Computed values

* orthorhombic LaScO3 (space group Pnma), (001) surface, 8.5 Å film: PBEsol average nearest-neighbour interatomic distance 2.111 Å, z_max − z_min of the slab's atomic positions 7.300 Å, shortest interatomic contact 1.977 Å
* InAlPSb (space group Pmm2): PET-OMat-S (machine-learned potential) cell volume per atom 27.5 A^3/atom
* HfSnS₄(110) surface (space group Imma), film 10.3 angstroms in thickness: PBEsol conduction band minimum below the vacuum level 5.09 eV
* CSi₂(101̄0) surface (space group P3̄m1), film 8.3 angstroms in thickness: rev-vdW-DF2 (remark: doubtful: it includes the strain energy of another functional's geometry) E_surf 1.40 J m⁻²
* orthorhombic PdSi(010) surface, film 6.9 angstroms in thickness: PBEsol E_surf 1.61 J m⁻²
* Fe₅Ni(100) surface (space group Cmmm), film 8.1 angstroms in thickness: PBE vacuum work function 4.73 eV
* ordered MgS₀.₅Se₀.₅ (space group C2/m), neutral point defect V_S, biaxially strained by -2.4% in the (112̄0) plane ({110} in cubic notation), cell of 72 atoms: PBE calculated max. energy gap near EF 1.162 eV, calculated electronic gap between occupied and empty levels 1.162 eV
* wurtzite ZnSe(112̄0) surface (space group P6₃mc), film 11.9 angstroms in thickness: PBE conduction band minimum below the vacuum level 3.75 eV; vs expt.: ZnSe (F-43m): electron affinity = 4.09 eV (300 K)
* AgCuAl (space group I4mm): PBE (remark: without LO-TO splitting) highest phonon wavenumber at q = 0 (without LO–TO splitting) 242 cm-1
* Zn2SeTe (space group P2): PBEsol lattice parameter a 7.117 Å, b-axis lattice constant 4.110 Å, length of lattice vector c 9.276 Å
* Al5GaSe4S2, sheet: LDA (remark: doubtful) ionisation energy 6.12 eV
* Ag₆SbAsO₈ (space group P23): PBEsol cell volume per atom 14.5 A^3/atom